Simulation summary

crystal; case; functional; remark; result
intermediate in the aqueous oxidation of the Si-Si bond of SiH2-Si on an edge of a ten-atom cage cut from silicon and capped with H, as on a (100) face (a cluster model of silicon) by H2O2; "3 further explicit waters, etchant at 1 mol/L, multistep oxidation; at this point: with the bond whole"; ωB97M-V/SMD//B3LYP-D4; -; "Si-Si Wiberg bond order (bond to the leaving group) 0.94; intrinsic atomic orbital charge on the central Si 0.19 e; intrinsic atomic orbital charge on the leaving Si 0.31 e"
first transition state in the aqueous cleavage of the Si-Si bond of SiH(SiH3)2-SiH3 (a cluster model of silicon) by F⁻ with NH4⁺; "3 further explicit waters, etchant at 1 mol/L, its parts already together, associative path; at this point: Si-F forms"; ωB97M-V/SMD//B3LYP-D4; -; "Si-Si Wiberg bond order (bond to the leaving group) 0.98; intrinsic atomic orbital charge on the central Si 0.24 e; intrinsic atomic orbital charge on the leaving Si 0.37 e; Si-F Wiberg bond order (forming bond) 0.16"
second transition state in the aqueous oxidation of the Si-Si bond of Si(OH)3-SiH3 (a cluster model of silicon) by HO2⁻; "6 further explicit waters, etchant at 1 mol/L, multistep oxidation; at this point: Si-O forms, Si-Si breaks, O-O breaks and H transfer"; ωB97M-V/SMD//B3LYP-D4; -; "Si-Si Wiberg bond order (bond to the leaving group) 0.63; intrinsic atomic orbital charge on the central Si 1.63 e; intrinsic atomic orbital charge on the leaving Si 0.27 e"
the intermediate in the aqueous cleavage of the Si-Si bond of Si(SiH3)(OH)2-SiH3 (a cluster model of silicon) by HO2⁻ (keeping its O-O bond); "3 further explicit waters, etchant at 1 mol/L, associative path; at this point: adduct"; ωB97M-V/SMD//B3LYP-D4; -; "Si-Si Wiberg bond order (bond to the leaving group) 0.81; intrinsic atomic orbital charge on the central Si 1.23 e; intrinsic atomic orbital charge on the leaving Si 0.23 e"
aqueous SiH2(SiH3)-SiH3; before any attack on the bond shown by the dash; ωB97M-V/SMD//B3LYP-D4; -; "Si-Si Wiberg bond order (bond to the leaving group) 1.01; intrinsic atomic orbital charge on the central Si 0.20 e; intrinsic atomic orbital charge on the leaving Si 0.40 e; HOMO energy -9.796 eV; LUMO energy (may be a diffuse state) 1.121 eV"
second transition state in the aqueous cleavage of the Si-Si bond of SiH(SiH3)F-SiH3 (a cluster model of silicon) by OH⁻; "3 further explicit waters, etchant at 1 mol/L, associative path; at this point: Si-Si breaks"; ωB97M-V/SMD//B3LYP-D4; -; "Si-Si Wiberg bond order (bond to the leaving group) 0.29; intrinsic atomic orbital charge on the central Si 1.18 e; intrinsic atomic orbital charge on the leaving Si -0.20 e"
second transition state in the aqueous oxidation of the Si-Si bond of SiH(OH)2-SiH3 (a cluster model of silicon) by HO2⁻; "3 further explicit waters, etchant at 1 mol/L, multistep oxidation; at this point: Si-O forms, Si-Si breaks, O-O breaks and H transfer"; ωB97M-V/SMD//B3LYP-D4; -; "Si-Si Wiberg bond order (bond to the leaving group) 0.71; intrinsic atomic orbital charge on the central Si 1.33 e; intrinsic atomic orbital charge on the leaving Si 0.28 e"
second transition state in the aqueous cleavage of the Si-Si bond of Si(SiH3)(OH)2-SiH3 (a cluster model of silicon) by HF2⁻ with NH4⁺; "3 further explicit waters, etchant at 1 mol/L, its parts already together, associative path; at this point: Si-Si breaks and H transfer"; ωB97M-V/SMD//B3LYP-D4; -; "Si-Si Wiberg bond order (bond to the leaving group) 0.09; intrinsic atomic orbital charge on the central Si 1.55 e; intrinsic atomic orbital charge on the leaving Si -0.29 e"
the second transition state in the aqueous cleavage of the Si-Si bond of SiH(SiH3)2-SiH3 (a cluster model of silicon) by OH⁻ with N(CH3)4⁺; "3 further explicit waters, etchant at 1 mol/L, its parts already together, associative path; at this point: Si-Si breaks"; ωB97M-V/SMD//B3LYP-D4; -; "Si-Si Wiberg bond order (bond to the leaving group) 0.26; intrinsic atomic orbital charge on the central Si 0.60 e; intrinsic atomic orbital charge on the leaving Si -0.16 e"
the second transition state in the aqueous oxidation of the Si-Si bond of Si(GeH3)2(OH)-SiH3 (a cluster model of SiGe) by H2O2; "3 further explicit waters, etchant at 1 mol/L, multistep oxidation; at this point: Si-O forms, Si-Si breaks, O-O breaks and H transfer"; ωB97M-V/SMD//B3LYP-D4; -; "Si-Si Wiberg bond order (bond to the leaving group) 0.76; intrinsic atomic orbital charge on the central Si 0.84 e; intrinsic atomic orbital charge on the leaving Si 0.35 e"
first intermediate in the aqueous cleavage of the Si-Si bond of Si(SiH3)2(OH)-SiH3 (a cluster model of silicon) by two HF; "3 further explicit waters, etchant at 1 mol/L, its parts already together, associative path; at this point: adduct"; ωB97M-V/SMD//B3LYP-D4; -; "Si-Si Wiberg bond order (bond to the leaving group) 0.83; intrinsic atomic orbital charge on the central Si 0.69 e; intrinsic atomic orbital charge on the leaving Si 0.19 e; Si-F Wiberg bond order (new bond) 0.28"
first transition state in the aqueous cleavage of the Si-Si bond of Si(OSiH3)2(SiH3)-SiH3 (a cluster model of silicon under its native oxide) by OH⁻; "3 further explicit waters, etchant at 1 mol/L, associative path; at this point: Si-O forms and H transfer"; ωB97M-V/SMD//B3LYP-D4; -; "Si-Si Wiberg bond order (bond to the leaving group) 0.93; intrinsic atomic orbital charge on the central Si 1.06 e; intrinsic atomic orbital charge on the leaving Si 0.34 e; Si-O Wiberg bond order (forming bond) 0.09"
first transition state in the aqueous cleavage of the Si-Si bond of Si(OH)3-SiH2OH (a cluster model of silicon) by F⁻; "3 further explicit waters, etchant at 1 mol/L, associative path; at this point: Si-F forms"; ωB97M-V/SMD//B3LYP-D4; -; "Si-Si Wiberg bond order (bond to the leaving group) 0.87; intrinsic atomic orbital charge on the central Si 1.49 e; intrinsic atomic orbital charge on the leaving Si 0.77 e; Si-F Wiberg bond order (forming bond) 0.18"
first transition state in the aqueous oxidation of the Si-Si bond of Si(OH)2-Si on an edge of a ten-atom cage cut from silicon and capped with H, as on a (100) face (a cluster model of silicon) by H2O2; "3 further explicit waters, etchant at 1 mol/L, multistep oxidation; at this point: Si-O forms and H transfer"; ωB97M-V/SMD//B3LYP-D4; -; "Si-Si Wiberg bond order (bond to the leaving group) 0.86; intrinsic atomic orbital charge on the central Si 1.19 e; intrinsic atomic orbital charge on the leaving Si -0.06 e; Si-O Wiberg bond order (forming bond) 0.33"
the first transition state in the aqueous cleavage of the Si-Si bond of SiH2-SiH2 in the ring SiH2(SiH2)5 (a cluster model of amorphous silicon) by water; "3 further explicit waters, in pure water, associative path; at this point: Si-O forms and 2 H transfers"; ωB97M-V/SMD//B3LYP-D4; -; "Si-Si Wiberg bond order (bond to the leaving group) 0.95; intrinsic atomic orbital charge on the central Si 0.53 e; intrinsic atomic orbital charge on the leaving Si 0.16 e; Si-O Wiberg bond order (forming bond) 0.37"
third intermediate in the aqueous oxidation of the Si-Si bond of SiF3-SiH3 (a cluster model of silicon) by HO2⁻; "3 further explicit waters, etchant at 1 mol/L, multistep oxidation; at this point: adduct"; ωB97M-V/SMD//B3LYP-D4; -; "Si-Si Wiberg bond order (bond to the leaving group) 0.81; intrinsic atomic orbital charge on the central Si 1.63 e; intrinsic atomic orbital charge on the leaving Si 0.24 e"
intermediate in the aqueous oxidation of the Si-Si bond of Si(OH)3-SiH3 (a cluster model of silicon) by HO2⁻; "4 further explicit waters, etchant at 1 mol/L, multistep oxidation; at this point: adduct"; ωB97M-V/SMD//B3LYP-D4; -; "Si-Si Wiberg bond order (bond to the leaving group) 0.82; intrinsic atomic orbital charge on the central Si 1.53 e; intrinsic atomic orbital charge on the leaving Si 0.25 e"
second intermediate in the aqueous cleavage of the Si-Si bond of SiH2(SiH3)-SiH3 (a cluster model of silicon) by F⁻; "3 further explicit waters, etchant at 1 mol/L, associative path; at this point: with the bond broken and a new group on the center"; ωB97M-V/SMD//B3LYP-D4; -; "Si-Si Wiberg bond order (bond to the leaving group) 0.07; intrinsic atomic orbital charge on the central Si 0.85 e; intrinsic atomic orbital charge on the leaving Si -0.23 e; Si-F Wiberg bond order (new bond) 0.54"
second transition state in the aqueous cleavage of the Si-Si bond of SiH2(OH)-SiH2BH3⁻ (a cluster model of boron-doped silicon) by HF2⁻; "3 further explicit waters, etchant at 1 mol/L, associative path; at this point: Si-Si breaks and 2 H transfers"; ωB97M-V/SMD//B3LYP-D4; continuum solvation is poor at so high a charge; "Si-Si Wiberg bond order (bond to the leaving group) 0.39; intrinsic atomic orbital charge on the central Si 1.27 e; intrinsic atomic orbital charge on the leaving Si -0.04 e"
intermediate in the aqueous cleavage of the Si-Si bond of Si(GeH3)(SiH3)(OH)-SiH3 (a cluster model of SiGe) by HF; "3 further explicit waters, etchant at 1 mol/L, associative path; at this point: adduct"; ωB97M-V/SMD//B3LYP-D4; -; "Si-Si Wiberg bond order (bond to the leaving group) 0.94; intrinsic atomic orbital charge on the central Si 0.82 e; intrinsic atomic orbital charge on the leaving Si 0.32 e; Si-F Wiberg bond order (new bond) 0.38"
second transition state in the aqueous oxidation of the Si-Si bond of SiH2-Si on an edge of a ten-atom cage cut from silicon and capped with H, as on a (100) face (a cluster model of silicon) by H2O2; "3 further explicit waters, etchant at 1 mol/L, multistep oxidation; at this point: Si-O forms, Si-Si breaks and O-O breaks"; ωB97M-V/SMD//B3LYP-D4; -; "Si-Si Wiberg bond order (bond to the leaving group) 0.84; intrinsic atomic orbital charge on the central Si 0.20 e; intrinsic atomic orbital charge on the leaving Si 0.37 e; Si-O Wiberg bond order (forming bond) 0.10"
first transition state in the aqueous oxidation of the Si-Si bond of SiH2(OH)-SiH2BH3⁻ (a cluster model of boron-doped silicon) by peracetic acid; "3 further explicit waters, etchant at 1 mol/L, multistep oxidation; at this point: Si-O forms"; ωB97M-V/SMD//B3LYP-D4; -; "Si-Si Wiberg bond order (bond to the leaving group) 0.95; intrinsic atomic orbital charge on the central Si 0.78 e; intrinsic atomic orbital charge on the leaving Si 0.32 e; Si-O Wiberg bond order (forming bond) 0.21"
second transition state in the aqueous cleavage of the Si-Si bond of SiH2(SiH3)-SiH3 (a cluster model of silicon) by HF with acetic acid; "3 further explicit waters, etchant at 1 mol/L, its parts already together, associative path; at this point: Si-Si breaks and H transfer"; ωB97M-V/SMD//B3LYP-D4; -; "Si-Si Wiberg bond order (bond to the leaving group) 0.17; intrinsic atomic orbital charge on the central Si 0.82 e; intrinsic atomic orbital charge on the leaving Si -0.06 e"
the third intermediate in the aqueous oxidation of the Si-Si bond of SiHF2-SiH3 (a cluster model of silicon) by HO2⁻; "3 further explicit waters, etchant at 1 mol/L, multistep oxidation; at this point: adduct"; ωB97M-V/SMD//B3LYP-D4; -; "Si-Si Wiberg bond order (bond to the leaving group) 0.88; intrinsic atomic orbital charge on the central Si 1.32 e; intrinsic atomic orbital charge on the leaving Si 0.28 e; Si-O Wiberg bond order (new bond) 0.53"